Calculated properties

With DFT-LDA, we obtain for SrCaHf2O6 in Imm2 a CBM effective mass of 0.64 m₀.
Calculations on AlBP₂ in P3m1 with r²SCAN yield a CBM effective mass of 0.41 m₀.
With GGA-PBEsol, we obtain for GeZn₂O₃ in P6₃mc a CBM effective mass of 0.27 m₀.
With GGA-PBE, we obtain for ZnIn₂S₂Se₂ in Cmm2 a CBM effective mass of 0.14 m₀.